DFT results

When Sr7Fe2O10 in R-3m is calculated with r²SCAN+U, the formation energy is -2.7 eV atom⁻¹.

We ran r2SCAN on antiperovskite Fe3SnN in Pm-3m and found that its formation energy is 0.1 eV atom⁻¹.

When Sn2P2S6 in Pc is calculated with r²SCAN+rVV10, the formation energy is -0.4 eV atom⁻¹.

When Ti2Be3Ge in R-3m is calculated with r2SCAN, the formation energy is -0.4 eV atom⁻¹.

We ran PBE on La2CuZn5 in Amm2 and found that its formation energy is -0.3 eV atom⁻¹.

When Rb2KAgF6 in P21/c is calculated with r2SCAN, the formation energy is -2.3 eV atom⁻¹.

We ran r²SCAN+rVV10 on Pb2MnReO6 in R3m and found that its formation energy is -1.6 eV atom⁻¹.

When MnIr3Si in P4/nmm is calculated with PBE, the formation energy is -0.4 eV atom⁻¹.

When CsGa3As2Se2 in I-4m2 is calculated with r²SCAN+rVV10, the formation energy is -0.8 eV atom⁻¹.

When Rb2Na3(N3)5 in C2/m is calculated with r2SCAN, the formation energy is -0.1 eV atom⁻¹.

We ran r2SCAN on C15 LuNi2 and found that its formation energy is -0.5 eV atom⁻¹.

We ran r2SCAN on LiSnF3 in R3m and found that its formation energy is -2.7 eV atom⁻¹.

We ran PBE on SrPdZn in Pnma and found that its formation energy is -0.6 eV atom⁻¹.

We ran r²SCAN+U on AgNiF4 in C2/m and found that its formation energy is -1.8 eV atom⁻¹.

We ran r²SCAN+rVV10 on Cs2V4O11 in C2 and found that its formation energy is -2.5 eV atom⁻¹.

When Sr3Fe2W2O12 in R3 is calculated with r²SCAN+U, the formation energy is -2.5 eV atom⁻¹.